Calculated properties

crystal  case  method  remark  energy of the molecule beside the bond before it reacts (relative to the free gas and the empty glass) [eV]
borophosphosilicate glass with three B and two P to 14 Si (modelled as Si28B6P4O75)  reaction B-O + H2S → B-SH + H-O of one molecule with one B-O bond, at one 1.37 Å bond picked for a low transition state, with the attacked B bonded to 3 O, and the leaving O to 1 B and 1 Si at an angle of 118° to the bond  r2SCAN on r2SCAN+rVV10 geometries  not checked against measurements; the glass is a bond-switching model  -0.19
silicon-rich hydrogenated amorphous silicon nitride (SiN:H) with 13% H (modelled as Si52N56H16)  reaction Si-H + NH3 → Si-NH2 + H2 of one molecule with one Si-H bond, at one 1.49 Å bond picked for a low product, with the attacked Si bonded to 1 H, 2 N and 1 Si, and the leaving H to 1 Si  rev-vdW-DF2 on r2SCAN+rVV10 geometries  not checked against measurements; the glass is a bond-switching model  -0.44
amorphous phase of GeO₂  reaction Ge-O + HBr → Ge-Br + H-O of one molecule with one Ge-O bond, at one 1.74 Å bond picked for a low product, with the attacked Ge bonded to 4 O, and the leaving O to 2 Ge at an angle of 136° to the bond  r2SCAN+rVV10  not checked against measurements; a learned potential made the glass  -0.44
fluorosilicate glass (SiOF) with 7% F (modelled as Si36F8O68)  reaction Si-O + H2S → Si-SH + H-O of one molecule with one Si-O bond, at one 1.62 Å bond picked as typical, with the attacked Si bonded to 4 O, and the leaving O to 2 Si at an angle of 142° to the bond  r2SCAN on r2SCAN+rVV10 geometries  not checked against measurements; the glass is a bond-switching model  -0.17
a-SiCN:H (21 at.% H, Si₄₆N₃₂C₂₆H₂₈)  reaction Si-H + HCl → Si-Cl + H2 of one molecule with one Si-H bond, at one 1.49 Å bond picked as typical, with the attacked Si bonded to 1 H, 1 N and 2 C, and the leaving H to 1 Si  r2SCAN+rVV10  not checked against measurements; the glass is a bond-switching model; other bonds change too; this glass's gap and easiest reactions may be those of defects  0.71
glassy SiO_x at x = 1.5 (Si₄₄O₆₆ structural model)  reaction Si-O + H2 → Si-H + H-O of one molecule with one Si-O bond, at one 1.63 Å bond picked as typical, with the attacked Si bonded to 3 O and 1 Si, and the leaving O to 2 Si at an angle of 146° to the bond  PBE0-D3(BJ) on r2SCAN+rVV10 geometries  not checked against measurements; the glass is a bond-switching model  -0.11
amorphous phase of CaMgSi₂O₆  reaction Ca-O + H2 → Ca-H + H-O of one molecule with one Ca-O bond, at one 2.47 Å bond picked as typical, with the attacked Ca bonded to 5 O, and the leaving O to 1 Si, 2 Mg and 1 Ca at angles of 92°, 97° and 117° to the bond  r2SCAN+rVV10  not checked against measurements; a learned potential made the glass; the search is unsure in glasses with a metal; includes a lasting rearrangement of the glass  0.00
glassy SiO_x at x = 1.75 (Si₄₀O₇₀ structural model)  reaction Si-O + HCl → Si-Cl + H-O of one molecule with one Si-O bond, at one 1.62 Å bond picked as typical, with the attacked Si bonded to 4 O, and the leaving O to 2 Si at an angle of 127° to the bond  PBE0-D3(BJ) on r2SCAN+rVV10 geometries  not checked against measurements; the glass is a bond-switching model  -0.22